Formula  Symmetry  System  Theory  Result
SnInAu  Cm  -  DFT (PBEsol)  lattice constant a 8.044 Å; lattice constant b 4.642 Å; lattice constant c 15.67 Å
CaMg5Sc4  P4/mmm  La substituting for Sc (next to 8 Mg and 6 Sc), 1 in 16  r2SCAN meta-GGA  lattice constant a 3.666 Å; lattice constant c 18.71 Å; mean distance from the doped site to its 14 nearest neighbours 3.438 Å; change in volume per atom 1.637 %
Zn<sub>3</sub>CdMgTe<sub>5</sub>  Cm  -  HSE06 hybrid DFT  lattice constant a 14.72 Å; lattice constant b 4.437 Å; lattice constant c 10.92 Å; density 5.179 g/cm³; mean distance to the nearest neighbour 2.694 Å; β of the conventional cell 119.2 °
Ca2CuO3  Immm  Pt substituting for Cu, 20% Pt  r2SCAN meta-GGA  lattice constant a 3.257 Å; lattice constant b 3.816 Å; lattice constant c 12.13 Å; mean distance from the doped site to its 4 nearest neighbours 2.009 Å; change in volume per atom 1.398 %
CrMnPd6  P4/mmm  Fe substituting for Cr, 1 in 4  r2SCAN meta-GGA  lattice constant a 3.891 Å; lattice constant c 7.794 Å; mean distance from the doped site to its 12 nearest neighbours 2.730 Å; change in volume per atom -0.275 %
CuLuBaS<sub>3</sub>  Cmcm  -  DFT (PBEsol)  lattice constant a 3.919 Å; lattice constant b 13.33 Å; lattice constant c 9.941 Å; density 6.036 g/cm³; mean distance to the nearest neighbour 2.502 Å; mean distance from Cu to its 4 nearest neighbours 2.332 Å
Al<sub>2</sub>Ga<sub>3</sub>In<sub>3</sub>P<sub>8</sub>  P222  Zn on the Al site, 1-in-4 replacement  r2SCAN meta-GGA  lattice constant a 5.591 Å; lattice constant b 5.617 Å; lattice constant c 11.32 Å; mean distance from the doped site to its 4 nearest neighbours 2.383 Å; change in volume per atom -0.218 %
Al<sub>4</sub>ZnNi  Fddd  Si on the Al site, 1-in-16 replacement  r2SCAN meta-GGA  lattice constant a 8.178 Å; lattice constant b 8.176 Å; lattice constant c 11.38 Å; mean distance from the doped site to its 10 nearest neighbours 2.710 Å; change in volume per atom -0.950 %